First-principles data

## HfNb2Zr3GeSi2 in Amm2
HSE06 results
density of states within about 0.4 eV of the Fermi level: 0.295 states/eV per atom

## TiNb, (110)-oriented slab, thickness ≈ 14 Å, Zn substituted for the outermost Nb
LDA results
density of states within about 0.2 eV of the Fermi level: 1.527 states/eV per atom

## NiGaSi2O6 in R3
r2SCAN results
energy of formation: -2.14 eV/atom

## Ga3SiCPN2 in Pm
PBEsol results
Vickers hardness (empirical estimate): 13.91 GPa
longitudinal speed of sound in a polycrystal: 7.440 km/s
transverse speed of sound in a polycrystal: 4.302 km/s
elastic Debye temperature: 606.9 K

## Si3C in P-6m2, N-on-C substitution, 1/8 substitution
LDA results
remark: doubtful
density of states within about 0.4 eV of the Fermi level: 0.206 states/eV per atom

## Fe2Ni3Al3 in Amm2
PBEsol results
mean distance from Ni to its 8 nearest neighbours: 2.464 Å

## RbAgHgSe2(0 1 0) surface in C2/m, film thickness 8.8 Å
HSEsol results
theoretical smallest direct gap: 1.963 eV

## YPd6Zn5(0 1 0) surface in Cmmm, film thickness 18.5 Å
PBEsol results
work function: 4.44 eV

## MgSnO2(1 0 0) surface in Ama2, film thickness 14.5 Å
HSE06 results
surface energy: 0.61 J/m2

## In2Al3P2As3 in Imm2, neutral Al-on-P antisite (next to 4 Al), 30-atom cell, from the pure elements
r2SCAN results
defect formation energy: 4.10 eV

## ordered HfS0.75Se1.25 in P3m1, P-on-Se substitution (site 4 of 5), 1/20 substitution
rVV10 results
remark: doubtful
net spin moment of the cell: 0.286 μB
largest spin moment on one atom: 0.049 μB

## TiVW4N6 in Pm, O-on-N substitution (site 4 of 6), 1/12 substitution
LDA results
remark: doubtful: it includes the strain energy of another functional's geometry
substitution energy: 0.16 eV